Simulation summary

formula & symmetry & method & result \\
\hline
ScGaIn$_{2}$S$_{6}$ & Pm, No. 6 & v2-sregTM & effective mass of electrons 0.43 m_0 \\
ordered AuGaSe$_{1.5}$S$_{0.5}$ & Cm, No. 8 & GGA-PBEsol & heat of formation -0.32 eV/atom \\
Rh$_{3}$PtAl$_{4}$ & Pmmm, No. 47 & r²SCAN & a 3.194 angstrom; b lattice parameter 4.116 angstrom; lattice constant c 8.228 angstrom; density ρ 9.390 g/cm3; mean distance to the closest neighbouring atom 2.586 angstrom; smallest first-neighbour distance of aluminum 2.569 angstrom \\
MgSnF$_{6}$ & P312, No. 149 & vdW-DF2 & volume per atom 13.2 Å3/atom \\